DFT results

crystal; symmetry; case; theory; remark; electron effective mass [m_0]
SrCaMg2O8; P-1; -; PBE; -; 1.69
Na3LiNb4O12; R3; -; rSCAN; -; 1.06
SnBiSbTe4; R-3m; -; r2SCAN+rVV10; -; 0.16
ordered Cd0.25Zn0.75O; Pm; -; r2SCAN; -; 0.14
Sr3AsBr3; Pm-3m; -; LAK; -; 0.42
Al2GaF9; P-3m1; -; LDA; -; 0.57
Sc3InGa2N6; C2/m; -; PBEsol; doubtful; 0.56
Mg2SnSiN4; I-4; -; PBE; -; 0.25
alpha-GeS; -; two-dimensional crystal, thickness of 2 layers; LDA; -; 0.37
In2Al5GaAs8; Imm2; -; r2SCAN; -; 0.14
Ca10ZnCdO12; C2/m; -; PBE; -; 0.42
HfSSe; Cm; two-dimensional crystal, 1 ML; PBE; doubtful; 0.39
InAlO3; R32; -; r2SCAN; -; 0.29
WS2; P63/mmc; -; PBE; -; 0.51
SnGeSi4O12; C2; -; PBEsol; -; 0.74
CaMgC4; Cm; -; PBEsol+D3; -; 0.50
CdPb3Sn2S6; Pm; -; PBE; doubtful: the gap is so narrow that the bands may be inverted; 0.16
InAlGa2O6; R3; -; PBE+D3; -; 0.24
YAl3F12; Im-3m; -; r2SCAN; -; 0.59
MgSnGeSiN4; P1; -; PBE; doubtful; 0.83
LiBaB3S6; Cc; -; PBE+D3; -; 1.71
YCl3; C2/m; two-dimensional crystal, thickness of 2 layers; LDA; doubtful; 1.36
Li3AlGa2O6; C2/m; -; PBE; -; 0.46
ordered Mo0.5W0.5O3; P4mm; -; PBEsol+U; doubtful; 0.23
GeS2; P42/nmc; two-dimensional crystal, 1 ML; PBEsol+D3; -; 0.30
WMoS2Te2; Cm; -; LDA; doubtful; 0.54
Zn2SnSiN4; Pc; -; PBE; -; 0.19
BaSeS; Cc; -; PBE+D3; -; 0.30
Y2ScAlN4; R-3m; -; PBE; -; 0.27
Sn2SeS3; P1; -; r2SCAN; -; 0.35
RbAuI2Br; P-1; -; PBE; doubtful: the gap is so narrow that the bands may be inverted; 0.12
Al3InBP5; Cm; -; PBE; doubtful; 0.44